Simulation summary

| formula | symmetry | system | method | result |
|---|---|---|---|---|
| Bi2SSe2 | No. 62 | (001)-oriented surface, thickness t = 11.2 Å | GGA-PBEsol | specific surface energy 0.30 J/m^2 |
| LaPt3Sb | No. 107 | (100)-oriented surface, thickness t = 6.2 Å | r2SCAN+D3(BJ) | vacuum work function 3.79 eV |